According to LDA, Cl3 Sn1 (No. 148) has a ΔEf of -1.01 eV/atom.
According to DD-r²SCANH+SOC, F4 H2 K1 Tl1 (No. 97) has a calculated Eg (direct) of 8.281 eV.
At the HSE06 level, Al2 Sr1 (No. 141) (using the SrZn2 cell parameters) shows a calculated bandgap of 0.00 eV.
At the PBEsol level, Bi3 La3 Se1 Te2 Y3 (No. 8) (remark: without LO-TO splitting) shows a highest optical phonon frequency at Γ of 163 1/cm.